Computed values

Formula	Case	Method	Remark	Result
a-InGaZnO<sub>4</sub>	O atom (neighbours Ga at 1.98 Å (which has 4 O), In at 2.13 Å (5 O), Zn at 2.16 Å (5 O), In at 2.20 Å (5 O); 2.27 Å from the defect) at an O vacancy (charge +2; the missing O was bonded to 1 In, 2 Ga and 1 Zn; nearest metals Ga at 2.3 Å, In at 2.4 Å, Ga at 2.5 Å, Ga at 2.8 Å and Zn at 2.9 Å)	HSE06 on r2SCAN geometries	such values missed their lab check; a learned potential made the glass	¹⁷O C_Q 3.26 MHz; EFG asymmetry parameter η 0.13
amorphous In-Ga-Zn oxide (In:Ga:Zn = 4:2:3)	O atom (bonded to 4 Zn; 3.37 Å from the defect) at an O vacancy holding one H (charge -1; as H on metal; the missing O was bonded to 1 In, 1 Ga and 1 Zn; nearest metals Zn at 1.8 Å, In at 1.8 Å, In at 2.8 Å, In at 2.9 Å and Ga at 3.1 Å)	DFT (r2SCAN)	such values missed their lab check; a learned potential made the glass; metals trap two of the electrons, and in HSE06 such forms are almost never as stable as charge +1	¹⁷O C_Q -3.10 MHz; EFG asymmetry parameter η 0.48
amorphous In-Ga-Zn-O (In:Ga:Zn = 2:2:1)	O atom (bonded to 2 In and 1 Ga at 1.81 to 2.21 Å), non-defective cell, melt-quench realization 6	r2SCAN with semicore states	such values missed their lab check; a learned potential made the glass	¹⁷O C_Q 5.02 MHz